Q: What does PBEsol give for MnFe2SiGe (space group #51)?
A: The electronic DOS in a window of about ±0.4 eV centered on the Fermi energy is 0.915 states/eV per atom, the spin polarisation in the vicinity of the Fermi level is -23.85 %, the largest on-site spin moment is 2.363 μB and the energy per atom referenced to the P2/m atomic arrangement is -0.010 meV atom⁻¹.

Q: What does r2SCAN give for Y6Si2PTe3 (space group C2/m) (+2% biaxial strain in the (001) plane)?
A: The electronic DOS in a window of about ±0.4 eV centered on the Fermi energy is 0.234 states/eV per atom, the E_strain is 8.422 meV atom⁻¹ and the mean in-plane normal stress in the tension-positive convention is 2.454 GPa.

Task: estimate the BLYP result for MoTlOF2 (space group #74) (ordered variant in Imma).
Answer: electronic DOS in a window of about ±0.4 eV centered on the Fermi energy 0.498 states/eV per atom

Task: estimate the PBEsol result for Sc4CSeS2 (space group #66).
Answer: electronic DOS in a window of about ±0.4 eV centered on the Fermi energy 0.349 states/eV per atom, Voigt–Reuss–Hill shear modulus 70.48 GPa, Young's modulus E in the Hill approximation 173.3 GPa, largest normal-mode wavenumber at the simulation cell's Brillouin-zone center 531.3 1/cm, energy per atom referenced to the I4/mmm atomic arrangement 12.05 meV atom⁻¹ and VRH Poisson's ratio 0.230

Task: estimate the r2SCAN result for calcium copper phosphide (CaCuP) (space group #38).
Answer: electronic DOS in a window of about ±0.4 eV centered on the Fermi energy 0.228 states/eV per atom

Task: estimate the LDA result for tungsten iron arsenide (W2Fe3As) (space group #194) (120° magnetic order).
Answer: electronic DOS in a window of about ±0.4 eV centered on the Fermi energy 1.429 states/eV per atom, largest on-site spin moment 0.535 μB and energy difference E − E(ferromagnetic start) 19.16 meV per Fe atom

Task: estimate the HSE06 result for ordered W1.5Mo0.5CuAl5 (space group #123) (+1% equibiaxial strain in (001), other strain components zero) (remark: doubtful: the average over energy may be far from the value at the Fermi level itself, and can even change the other way).
Answer: electronic DOS in a window of about ±0.4 eV centered on the Fermi energy 0.076 states/eV per atom

Q: What does PBEsol give for intermetallic Co8Sn (space group #139) (nonmagnetic calculation)?
A: The electronic DOS in a window of about ±0.4 eV centered on the Fermi energy is 2.244 states/eV per atom and the ΔE vs. the FM-initialized calculation is 156.7 meV per Co atom.

Task: estimate the HISS result for intermetallic Hf2MnCo3 (space group #194) (remark: not the ground state).
Answer: electronic DOS in a window of about ±0.4 eV centered on the Fermi energy 0.365 states/eV per atom, spin polarisation in the vicinity of the Fermi level 6.36 % and largest on-site spin moment 3.597 μB

Task: estimate the BLYP result for V4GaB (space group P4/mcc).
Answer: electronic DOS in a window of about ±0.4 eV centered on the Fermi energy 0.691 states/eV per atom

Task: estimate the PBEsol result for Ta5VCo10 (space group Immm) (+3% biaxial strain in the (001) plane).
Answer: electronic DOS in a window of about ±0.4 eV centered on the Fermi energy 0.990 states/eV per atom, spin polarisation in the vicinity of the Fermi level 4.13 %, largest on-site spin moment 0.621 μB and mean in-plane normal stress in the tension-positive convention 9.144 GPa

Task: estimate the HSE12s result for scandium uranium copper silicide (ScU3Cu8Si8) (space group #107) (under biaxial strain of +4.5% in the (001) plane).
Answer: electronic DOS in a window of about ±0.4 eV centered on the Fermi energy 0.253 states/eV per atom, spin polarisation in the vicinity of the Fermi level 9.13 % and largest on-site spin moment 2.003 μB